formula & symmetry & case & functional & result \\
\hline
Sn$_2$CuPt & P$\bar{3}$m1 & - & r²SCAN & D$_{calc}$ 10.56 g/cm3; energy above the convex hull of competing phases 7 meV per atom; cohesive energy E$_c$ 4.35 eV/atom; total density of states (TDOS) at E$_F$ 0.34 per eV per atom \\
Sn$_2$CdCaO$_6$ & Imm2 & - & HSE & V/N 12.3 Å^3/atom \\
Zr$_2$PN & P6$_3$/mmc & - & GGA-PBEsol & V/N 14.8 Å^3/atom \\
NaSbTe$_2$ & R$\bar{3}$m & temperature: 600, carriers: holes, doping: 19 & AMSET in PBEsol with spin-orbit coupling & Seebeck coefficient calculated with AMSET at 600 K and a hole concentration of 10¹⁹ cm⁻³ 541 uV/K \\